crystal & symmetry & system & method & remark & result \\
\hline
Li$_2$TaNbO$_6$ & #146 & - & MACE-MPA-0 (machine-learned potential) & - & formation enthalpy -2.76 eV/atom \\
B2 CoFe & #221 & +0.8% uniaxial strain along [001] & GGA-PBEsol & - & orbital magnetic moment of the most magnetic element 0.055 μ_B; energy relative to the unstrained structure 0.305 meV atom⁻¹; stress along the uniaxial loading direction (positive for tension) 1.333 GPa \\
B4BiAsSb2 & Amm2 & - & HSE & - & unit-cell parameter a 3.659 angstrom; b-axis lattice constant 7.328 angstrom; c-axis lattice parameter 10.35 angstrom; density ρ 6.830 g cm⁻³; mean nearest-neighbour (NN) spacing 2.176 angstrom; shortest center-to-vertex distance in the As coordination polyhedron 2.114 angstrom \\
Mg3Hg2SeTe4 & R3m & - & HSE & - & computed band gap 1.19 eV \\
HCoOCl & #186 & spins up-down-up-down & AM05 & - & largest single-site spin moment (m$_{max}$) 2.473 μ_B; relative energy vs. the run started with all spins parallel -0.423 meV per Co atom \\
AgPbSBr & #129 & - & rVV10 & - & V/N 34.8 Å³/atom \\
Zr$_4$SiN$_5$ & #166 & - & PET-OMat-S (machine-learned potential) & without LO-TO splitting & ω$_{max}$(Γ) 586 cm⁻¹ \\
LaGa2 & P6/mmm & on the lattice of CaGa2 & MGGAC & - & near-Fermi-level density of states (DOS, window half-width ≈ 0.2 eV) 0.594 states/eV per atom; mean Fermi velocity ⟨v$_F$⟩ 4.614 10⁵ m/s \\
C$_2$H$_6$Zn & #14 & at 1 GPa & HSE06+BSE & - & binding energy E$_b$ of the lowest-energy direct exciton 1.164 eV; optical gap (lowest bright exciton) 4.590 eV; refractive index at 589 nm including excitonic effects 1.898 \\
CO$_2$ & #60 & at 2 GPa & DD-r2SCANH & - & computed direct gap E$_g$,dir 11.74 eV \\
NbMoC$_2$ & #187 & - & MACE-MPA-0 (machine-learned potential) & - & bulk modulus B 369 GPa \\
C$_4$H$_6$N$_6$Se$_3$ & #15 & - & rVV10 & doubtful & electron effective mass m* 6.37 mₑ \\